r²SCAN+rVV10 run on CF/GeSe vdW heterojunction finished: E_b = 14.1 meV Å⁻², interlayer spacing = 3.06 Å, interface dipole potential step = -0.0908 eV